Simulation summary

NaVOCl4 (space group C2, No. 5), at the lattice parameters of NaTaOCl4 / rVV10 (remark: without LO-TO splitting) / highest optical phonon frequency at Γ: 887 cm^-1
ordered Sr2Ge0.5Sn0.5 (space group R-3m, No. 166) / PET-OMAD-S (machine-learned potential) / formation energy from the elements: -0.57 eV/atom
IrZn2 (space group Fm-3m) / optB88-vdW / average volume per atom: 17.3 Å³ per atom
Hf3Mo2Pd (space group P4/mmm, No. 123) / r²SCAN / phonon contribution to the basal-plane electrical resistivity at 300 K: 24.64 μΩ cm / e-ph resistivity at 300 K (I ∥ c): 44.51 μΩ cm / λep: 0.685 / electron MFP at 300 K: 3.784 nm
TaNb2Sb3 (space group Imm2) / HSEsol / average volume per atom: 20.4 Å³ per atom
Zr3Ti3AgIn (space group R3, No. 146) / HSE06 / theoretical Eg: 0.00 eV
In3GaN2SbAs (space group Cm, No. 8) / SevenNet-0 (machine-learned potential) (remark: doubtful: it relaxed to a cell whose proportions differ from the given one's by over 8%) / compression modulus: 52 GPa
Ta3W2Mo (space group P3m1, No. 156) / PBEsol+DMFT / largest local d moment surviving at long times in the paramagnet: 0.045 μB / largest instantaneous d-electron local moment: 1.728 μB / ratio of the quasiparticle effective mass to the band mass: 1.015
LaCoZn (space group P-6m2), on the lattice of LaIrZn / HSE06 (remark: doubtful: the cells may be in different spin or electronic states, so their differences needn't come from the stated change) / lowest optical phonon frequency at Γ (imaginary shown as negative): -145.5 cm^-1
Mg2GeSi (space group Amm2) / PET-OMat-S (machine-learned potential) / formation energy from the elements: -0.04 eV/atom
Al7P6As (space group R3m, No. 160) / rev-vdW-DF2 / theoretical Eg: 1.34 eV
ordered In0.5AlGa0.5O3 (space group Cm, No. 8) / HSE06 / maximum zone-centre vibrational frequency of the computational cell: 781.2 cm^-1 / energy of mixing ΔE_mix (reference states: InAl3O6 and InGa3O6, both in space group Cm): 8.391 meV/atom